With r2SCAN+rVV10, we obtain for Pb2(IO3)F3 (Aem2, #39) a volume of 17.2 A^3/atom.
Calculations on TlSO2Cl (P21) with HSE06 yield a volume of 27.3 A^3/atom.
With r2SCAN+rVV10, we obtain for KMo2Br7 (Pmmn, #59) a volume of 29.1 A^3/atom.
Calculations on Tl3TmTe6 (Cm, #8) with r2SCAN+rVV10 yield a volume of 33.6 A^3/atom.